First-principles data

According to r2SCAN meta-GGA, Ac2ZnPb (space group Fm-3m) has a cell length a of 8.106 angstrom.

According to DFT (PBEsol), the point defect As_{Si} in Si (elemental silicon) (1 in every 54 substituted) has a cell length a of 5.435 angstrom, an average of the 4 shortest interatomic distances from the doping site of 2.426 angstrom and a ΔV/V (per-atom volumes) of -0.005 %.

At the PBE+D3(BJ) level, trigonal Mo1 Se3 Te1 W1 (space group No. 156) shows a cell length a of 3.330 angstrom, a unit-cell edge length c of 13.02 angstrom, a D_calc of 8.558 g cm⁻³, an average nearest-neighbor distance of 2.564 angstrom and a mean nearest-neighbour (NN) distance of tellurium for a coordination number of 3 of 2.702 angstrom.

At the r2SCAN meta-GGA level, orthorhombic ordered AlP₀.₂₅As₀.₇₅ (space group No. 25) shows a cell length a of 3.977 angstrom, a b-axis lattice constant of 7.959 angstrom and a unit-cell edge length c of 5.620 angstrom.

According to DFT-LDA, the point defect Ga_{Nb} in hexagonal C2 Nb1 Si1 (space group No. 186) (1 in every 8 substituted) has a cell length a of 3.164 angstrom, a unit-cell edge length c of 10.95 angstrom, an average of the 4 shortest interatomic distances from the doping site of 2.020 angstrom and a ΔV/V (per-atom volumes) of -0.826 %.

According to PBE+D3(BJ), Janus PtSSe (space group No. 156) has a cell length a of 3.679 angstrom, a unit-cell edge length c of 4.692 angstrom, a D_calc of 9.242 g cm⁻³, an average nearest-neighbor distance of 2.453 angstrom and an average interlayer distance d of 4.692 angstrom.

At the DFT (PBE) level, Sn substituting for In (site 5 of 5) in In5AlP4As2 (space group Cm) (1 in 15) shows a cell length a of 15.60 angstrom, a b-axis lattice constant of 4.227 angstrom, a unit-cell edge length c of 10.05 angstrom, an average of the 4 shortest interatomic distances from the doping site of 2.647 angstrom and a ΔV/V (per-atom volumes) of 0.926 %.

At the DFT (PBE) level, orthorhombic Hf2 O8 Si1 Ti1 (space group No. 35) shows a cell length a of 6.545 angstrom, a b-axis lattice constant of 6.599 angstrom and a unit-cell edge length c of 6.093 angstrom.

According to DFT (PBEsol), monoclinic ordered Sn₀.₁₂₅Si₀.₈₇₅ (space group No. 8) has a cell length a of 14.62 angstrom, a b-axis lattice constant of 3.922 angstrom and a unit-cell edge length c of 6.789 angstrom.

According to DFT (PBEsol), an ultrathin sheet of ordered Sn₀.₅Si₀.₅P has a cell length a of 3.678 angstrom, a b-axis lattice constant of 11.02 angstrom, an average nearest-neighbor distance of 2.369 angstrom, a thickness between the outermost atoms of 5.206 angstrom and a mean nearest-neighbour (NN) distance of tin for a coordination number of 4 of 2.540 angstrom.

At the r2SCAN meta-GGA level, monoclinic As1 Ga3 P2 (space group No. 8) shows a cell length a of 14.50 angstrom, a b-axis lattice constant of 3.892 angstrom and a unit-cell edge length c of 9.302 angstrom.

Experiment gives AlAs (F-43m) a = 5.661 Å (zincblende, 298 K) and a density of 3.79 g/cm³ (298 K). At the DFT (PBE) level, AlAs (aluminium arsenide) shows a cell length a of 5.732 angstrom, a D_calc of 3.594 g cm⁻³, an average nearest-neighbor distance of 2.482 angstrom and a mean nearest-neighbour (NN) distance of arsenic for a coordination number of 4 of 2.482 angstrom.